{"compound": "ZrPt2Se3Te3", "system": "sheet", "method": "DFT-r2SCAN", "remark": "doubtful: the average over energy may be far from the value at the Fermi level itself, and can even change the other way", "DOS within ~0.4 eV of EF [states/eV per atom]": 0.169}
{"compound": "NiZrP2(100)", "space_group": "No. 129", "system": "film thickness 3.6 Å", "method": "AM05", "remark": "doubtful: it includes the strain energy of another functional's geometry", "γ_surf [J/m²]": 1.75}
{"compound": "CaZn2As2", "space_group": "P-3m1", "system": "(10-11) surface, 6.4 Å film", "method": "DFT-PBE", "VBM depth below vacuum [eV]": 4.74}
{"compound": "TaNbN(100)", "space_group": "No. 129", "system": "film thickness 6.3 Å", "method": "DFT-PBE", "γ_surf [J/m²]": 2.40}
{"compound": "InGa2SbBi2", "space_group": "No. 156", "method": "DFT-r2SCAN", "DOS within ~0.4 eV of EF [states/eV per atom]": 0.080}
{"compound": "SiGe(010)", "space_group": "No. 8", "system": "4.0 Å thick hydrogen-passivated film", "method": "BLYP", "electron affinity [eV]": 2.73}
{"compound": "Ti2SeS", "space_group": "No. 44", "system": "Pb at the Ti position (PbTi), 1/16 substitution", "method": "PET-OMAD-S (machine-learned potential)", "energy of substitution [eV]": 4.53}
{"compound": "MgZnO2", "space_group": "No. 187", "system": "F at the O position (FO) (next to 3 Mg and 2 Zn), 1/16 substitution", "method": "DFT-PBEsol", "lattice constant a [Å]": 3.487, "c-axis lattice parameter [Å]": 4.334, "⟨d⟩ from the doped site to its 5 NNs [Å]": 2.180, "relative change in volume per atom [%]": 1.954}
{"compound": "W2MoSi6", "space_group": "C222", "system": "neutral Mo vacancy, 36-atom cell, from the pure elements", "method": "DFT-r2SCAN", "remark": "doubtful: it includes the strain energy of another functional's geometry", "defect formation energy [eV]": 2.91}
{"compound": "In4TeSeS2", "space_group": "No. 6", "system": "sheet, 2 monolayers", "method": "rev-vdW-DF2", "hole effective mass (harmonic mean over directions) [m₀]": 0.279}
{"compound": "SnSi3", "space_group": "No. 166", "system": "neutral missing Si atom (VSi) (next to 4 Si), 32-atom cell, Sn-rich growth conditions", "method": "DFT-r2SCAN", "defect formation energy [eV]": 3.49}
{"compound": "InAuNiSn(11-20)", "space_group": "No. 156", "system": "film thickness 4.1 Å", "method": "DFT-PBE", "remark": "doubtful: it includes the strain energy of another functional's geometry", "γ_surf [J/m²]": 0.79}
{"compound": "InGa2Sb3", "space_group": "P3m1", "system": "neutral Ga vacancy (site 2 of 2), 24-atom cell, from the pure elements", "method": "PET-OMAD-S+D3(BJ) (machine-learned potential)", "defect formation energy [eV]": 1.97}
{"compound": "TaNbC2", "space_group": "No. 156", "method": "DFT (LDA)", "DOS within ~0.4 eV of EF [states/eV per atom]": 0.323}
{"compound": "Pb5S4Se", "space_group": "No. 12", "system": "neutral native S interstitial (S(i)), 30-atom cell, μi = μi(pure element)", "method": "MACE-MPA-0 (machine-learned potential)", "defect formation energy [eV]": 1.14}
{"compound": "hexagonal molybdenum(IV) telluride", "method": "DFT-r2SCAN", "hole effective mass (harmonic mean over directions) [m₀]": 1.357}
{"compound": "WMo3S8", "space_group": "No. 187", "system": "neutral missing W atom (VW), 48-atom cell, μi = μi(pure element)", "method": "PBE+D3(BJ)", "defect formation energy [eV]": 6.43}
{"compound": "Sr3ZrTi2O9", "space_group": "Cmmm", "method": "DFT-r2SCAN", "ΔHf [eV per atom]": -3.52}
{"compound": "Pt2CuAl", "space_group": "No. 123", "method": "DFT (LDA)", "lattice constant a [Å]": 3.912, "c-axis lattice parameter [Å]": 3.470}
{"compound": "molybdenum(IV) sulfide", "system": "neutral missing Mo atom (VMo) in a sheet, 36-site supercell", "method": "DFT-r2SCAN", "VBM depth below vacuum [eV]": 5.91}
{"compound": "KLaTi2O6", "space_group": "No. 123", "system": "N at the O position (NO) (site 2 of 3), x_N = 16.7%", "method": "vdW-DF-C09", "cell spin magnetic moment [Bohr magnetons]": 1, "maximum local spin moment [Bohr magnetons]": 0.619}
{"compound": "CdHg3Te4", "space_group": "P-43m", "method": "RPBE", "energy relative to the composition-weighted average of CdTe and HgTe in their F-43m forms [meV per atom]": 3.276}
{"compound": "Hf4S5Se3", "space_group": "Cm", "system": "sheet, 2 layers", "method": "r2SCAN+D3(BJ)", "cleavage energy Ecl [J/m²]": 0.34}
{"compound": "Au2PbP2", "space_group": "No. 63", "method": "DFT-PBEsol", "DOS within ~0.4 eV of EF [states/eV per atom]": 0.305}